DFT results

With r2SCAN ΔSCF on r2SCAN+rVV10 geometries, we obtain for a Cl atom (bonded to Mo) of intact adsorbed MoCl5 on bare Si(100) p(2×2) surface with tilted dimers (coverage 0.85 per nm²) (remark: not checked against measurements; may be in another magnetic state; at best metastable, as a reacted form is lower) a Cl 2p3/2 BE shift, initial-state part (reference: Cl bonded to H in gas-phase HCl) of 0.01 eV.
Calculations on a Cl atom (in a molecule with no bond to the surface; bonded to Cl) of intact adsorbed Cl2 on β-Si3N4(0001) surface with 6.0 NH2 and 6.0 NH groups per nm² (coverage 0.67 per nm²) with r2SCAN ΔSCF on r2SCAN+rVV10 geometries (remark: not checked against measurements) yield a Cl 2p3/2 XPS shift, initial-state part (ref. Cl bonded to Cl in Cl2 gas) of -2.96 eV.